Computed values

Compound & System & Functional & Remark & Result \\
\hline
gaseous Nb(O)H(OiPr)2 & name: hydridodiisopropoxooxoniobium & binary-encounter-Bethe (BEB) theory on Hartree-Fock orbitals with an ωB97M-V threshold & not checked against measurements & peak total electron-impact ionization cross section 23.3 Å²; electron energy at the peak of the ionization cross section 84 eV \\
gaseous NH2 & name: amino radical & binary-encounter-Bethe (BEB) theory on G0W0 levels//ωB97X-D3(BJ) & this method missed its lab check & peak total electron-impact ionization cross section 2.68 Å² \\
gaseous Zr(OMe)4(CO) & name: carbonyltetramethoxozirconium & binary-encounter-Bethe (BEB) theory on G0W0 levels//ωB97X-D3(BJ) & not checked against measurements & peak total electron-impact ionization cross section 27.6 Å²; electron energy at the peak of the ionization cross section 82 eV \\
gaseous P4 & name: tetraphosphorus & binary-encounter-Bethe (BEB) theory on Hartree-Fock orbitals with an ωB97M-V threshold & this method missed its lab check & peak total electron-impact ionization cross section 14.5 Å² \\
gaseous CH3OO & name: methylperoxyl radical & binary-encounter-Bethe (BEB) theory on G0W0 levels//ωB97X-D3(BJ) & this method missed its lab check & peak total electron-impact ionization cross section 6.07 Å² \\
gaseous Ta(allyl)Cl4 & name: (allyl)tetrachlorotantalum & binary-encounter-Bethe (BEB) theory on G0W0 levels//ωB97X-D3(BJ) & not checked against measurements & peak total electron-impact ionization cross section 26.3 Å²; electron energy at the peak of the ionization cross section 69 eV \\
gaseous Nb(NtBu)F2 & name: (tert-butylimido)difluoroniobium & binary-encounter-Bethe (BEB) theory on G0W0 levels//ωB97X-D3(BJ) & not checked against measurements & peak total electron-impact ionization cross section 20.5 Å²; electron energy at the peak of the ionization cross section 81 eV \\
gaseous CoH(cod) & name: (1,5-cyclooctadiene)hydridocobalt & binary-encounter-Bethe (BEB) theory on Hartree-Fock orbitals with an ωB97M-V threshold & not checked against measurements; a ground state's spin is unsure & peak total electron-impact ionization cross section 21.9 Å²; electron energy at the peak of the ionization cross section 80 eV \\
gaseous P(NEtMe)2(OH) & name: bis(ethylmethylamino)(hydroxy)phosphine & binary-encounter-Bethe (BEB) theory on G0W0 levels//ωB97X-D3(BJ) & this method missed its lab check & peak total electron-impact ionization cross section 28.5 Å² \\
gaseous TiCpMe3 & name: (cyclopentadienyl)trimethyltitanium & binary-encounter-Bethe (BEB) theory on G0W0 levels//ωB97X-D3(BJ) & not checked against measurements & peak total electron-impact ionization cross section 26.6 Å²; electron energy at the peak of the ionization cross section 71 eV \\
gaseous AlFCl2 & name: dichlorofluoroaluminium & binary-encounter-Bethe (BEB) theory on Hartree-Fock orbitals with an ωB97M-V threshold & this method missed its lab check & peak total electron-impact ionization cross section 8.95 Å² \\
gaseous GeCl3(NHtBu) & name: (tert-butylamino)trichlorogermane & binary-encounter-Bethe (BEB) theory on Hartree-Fock orbitals with an ωB97M-V threshold & this method missed its lab check & peak total electron-impact ionization cross section 23.7 Å² \\
gaseous SbH(NEtMe)2 & name: bis(ethylmethylamido)hydridoantimony & binary-encounter-Bethe (BEB) theory on Hartree-Fock orbitals with an ωB97M-V threshold & this method missed its lab check & peak total electron-impact ionization cross section 25.4 Å² \\
gaseous SMe & name: methanethiyl radical & binary-encounter-Bethe (BEB) theory on G0W0 levels//ωB97X-D3(BJ) & this method missed its lab check & peak total electron-impact ionization cross section 7.13 Å² \\
gaseous Sn(hmds)2 & name: bis(bis(trimethylsilyl)amido)tin & binary-encounter-Bethe (BEB) theory on G0W0 levels//ωB97X-D3(BJ) & this method missed its lab check & peak total electron-impact ionization cross section 62.1 Å² \\
gaseous ZrF(NMe2) & name: (dimethylamido)fluorozirconium & binary-encounter-Bethe (BEB) theory on G0W0 levels//ωB97X-D3(BJ) & not checked against measurements; a ground state's spin is unsure & peak total electron-impact ionization cross section 15.5 Å²; electron energy at the peak of the ionization cross section 72 eV \\
gaseous SnCl3I & name: trichloroiodotin & binary-encounter-Bethe (BEB) theory on Hartree-Fock orbitals with an ωB97M-V threshold & this method missed its lab check & peak total electron-impact ionization cross section 17.0 Å² \\
gaseous MoSCl2 & name: dichlorosulfidomolybdenum & binary-encounter-Bethe (BEB) theory on G0W0 levels//ωB97X-D3(BJ) & not checked against measurements & peak total electron-impact ionization cross section 15.6 Å²; electron energy at the peak of the ionization cross section 66 eV \\
gaseous Si(GeH3)(OMe)3 & name: (germyl)trimethoxysilane & binary-encounter-Bethe (BEB) theory on Hartree-Fock orbitals with an ωB97M-V threshold & this method missed its lab check & peak total electron-impact ionization cross section 19.0 Å² \\
gaseous SiH(OEt)2 & name: diethoxohydridosilicon & binary-encounter-Bethe (BEB) theory on Hartree-Fock orbitals with an ωB97M-V threshold & this method missed its lab check & peak total electron-impact ionization cross section 16.6 Å² \\
gaseous SiHMeCl & name: chlorohydrido(methyl)silicon & binary-encounter-Bethe (BEB) theory on Hartree-Fock orbitals with an ωB97M-V threshold & this method missed its lab check & peak total electron-impact ionization cross section 9.71 Å² \\
gaseous VCp(OH) & name: (cyclopentadienyl)(hydroxo)vanadium & binary-encounter-Bethe (BEB) theory on G0W0 levels//ωB97X-D3(BJ) & not checked against measurements & peak total electron-impact ionization cross section 18.6 Å²; electron energy at the peak of the ionization cross section 76 eV \\
gaseous Rh(SiH3)(CO) & name: carbonyl(silyl)rhodium & binary-encounter-Bethe (BEB) theory on G0W0 levels//ωB97X-D3(BJ) & not checked against measurements & peak total electron-impact ionization cross section 14.9 Å²; electron energy at the peak of the ionization cross section 72 eV \\
gaseous P(OMe) & name: methoxophosphorus & binary-encounter-Bethe (BEB) theory on G0W0 levels//ωB97X-D3(BJ) & this method missed its lab check & peak total electron-impact ionization cross section 8.32 Å² \\